DFT results

Crystal	Case	Theory	Remark	Isotropic ¹¹⁵In hyperfine coupling [MHz]	Principal ¹¹⁵In hyperfine value (smallest in size) [MHz]	Principal ¹¹⁵In hyperfine value (middle in size) [MHz]	Principal ¹¹⁵In hyperfine value (largest in size) [MHz]
amorphous InGaZnO4 with a low mass density of 5.24 g cm⁻³	In atom (neighbours O at 2.01, 2.08, 2.09 and 2.11 Å; nearest metal Zn at 3.02 Å; 3.68 Å from the defect) at interstitial H (charge 0; as H on metal; nearest metals Zn at 1.8 Å, Ga at 3.1 Å, Zn at 3.2 Å, In at 3.2 Å and In at 3.3 Å)	LAK on r²SCAN geometries	a learned potential made the glass; the isotropic part lacks core polarization; this form is never the stable one in HSE06	-13.4	-12.2	-13.4	-14.5